Computed values

the reactant complex of the gas-phase ligand exchange TaH3Cp2 + AlCl3 → TaH3CpCl + AlCpCl2, singlet
functional: ωB97X-D3(BJ)
Ta-C internuclear distance for the bond broken in going from reactants to products: 2.38 Å
Mayer bond order of the reaction's scissile Ta–C bond: 2.18
Al-Cl internuclear distance for the bond broken in going from reactants to products: 2.13 Å
Mayer bond order of the reaction's scissile Al–Cl bond: 1.05
separation of the tantalum and chlorine atoms between which the reaction forms a bond: 3.90 Å
Mayer bond order (MBO) of the Ta–Cl bond created during the reaction: 0.05